DFT results

r2SCAN+rVV10 shifted to the HSE06 gap predicts that AgAuAl2Te4 in I-42m has an ordinary index n_o at 589 nm (E ⊥ c) of 3.29 and an index of refraction along c at a wavelength of 589 nm of 3.50. r2SCAN+rVV10 shifted to the HSE06 gap gives CdI4Li2 in I-4 an ordinary index n_o at 589 nm (E ⊥ c) of 2.00 and an index of refraction along c at a wavelength of 589 nm of 2.01. r2SCAN shifted to the HSE06 gap gives CdCsO3Sc in Cmcm a refractive index for 589 nm light polarised parallel to the a-axis of 1.97, a refractive index along the b axis at 589 nm of 2.01 and an index of refraction along c at a wavelength of 589 nm of 1.96. r2SCAN shifted to the HSE06 gap predicts that BaFLiS in P4/nmm has an ordinary index n_o at 589 nm (E ⊥ c) of 1.97 and an index of refraction along c at a wavelength of 589 nm of 1.94. r2SCAN shifted to the HSE06 gap predicts that CsRbAt2O6 in Pm has an index of refraction along c at a wavelength of 589 nm of 2.18, a refractive index for 589 nm light polarised parallel to the a-axis of 2.29 and a refractive index along the b axis at 589 nm of 2.33. r2SCAN shifted to the HSE06 gap gives NS3Y3 in Pnma a refractive index for 589 nm light polarised parallel to the a-axis of 2.64, a refractive index along the b axis at 589 nm of 2.63 and an index of refraction along c at a wavelength of 589 nm of 2.63. r2SCAN shifted to the HSE06 gap gives high-temperature LiO8Ta3 in Pmma a refractive index for 589 nm light polarised parallel to the a-axis of 2.10, a refractive index along the b axis at 589 nm of 2.30 and an index of refraction along c at a wavelength of 589 nm of 2.12. r2SCAN+rVV10 shifted to the HSE06 gap gives Bi2CaEuRb2 in P-4m2 an ordinary index n_o at 589 nm (E ⊥ c) of 2.76 and an index of refraction along c at a wavelength of 589 nm of 2.62. r2SCAN+rVV10 shifted to the HSE06 gap predicts that C15H10N2OS in P-1 has a refractive index n at 48° from [010] (λ = 589 nm) of 1.69, a principal refractive index at 589 nm (34° from a) of 1.94 and a refractive index at 589 nm at 48° to the c axis of 2.30. r2SCAN+U shifted to the HSE06 gap predicts that Cl5GaU in C2/c has a refractive index at 589 nm at 9° to the c axis of 1.80, a refractive index along the b axis at 589 nm of 1.88 and a refractive index (589 nm, nearly ⊥ bc plane) of 1.92. r2SCAN+rVV10 shifted to the HSE06 gap predicts that AuBaBiTe3 in P21/m has a principal refractive index at 589 nm (12° from a) of 4.19, a refractive index along the b axis at 589 nm of 4.60 and a refractive index at 589 nm at 25° to the c axis of 4.84. r2SCAN+rVV10 shifted to the HSE06 gap gives Cs2HgGeS4 in C2 a refractive index along the b axis at 589 nm of 2.16, a principal refractive index at 589 nm (15° from a) of 2.24 and a refractive index at 589 nm at 26° to the c axis of 2.42. r2SCAN+rVV10 shifted to the HSE06 gap gives Al2Cl8KTl in R-3 an ordinary index n_o at 589 nm (E ⊥ c) of 1.71 and an index of refraction along c at a wavelength of 589 nm of 1.72. r2SCAN shifted to the HSE06 gap predicts that AsGaO6Sn in P-31c has an ordinary index n_o at 589 nm (E ⊥ c) of 2.01 and an index of refraction along c at a wavelength of 589 nm of 1.98. r2SCAN shifted to the HSE06 gap predicts that Zr2TiSnO8 in P2 has a refractive index along the b axis at 589 nm of 2.11, a principal refractive index at 589 nm (43° from a) of 2.18 and a refractive index at 589 nm at 44° to the c axis of 2.20. r2SCAN+U shifted to the HSE06 gap gives SrCoOsO6 in P312 an ordinary index n_o at 589 nm (E ⊥ c) of 2.93 and an index of refraction along c at a wavelength of 589 nm of 2.94.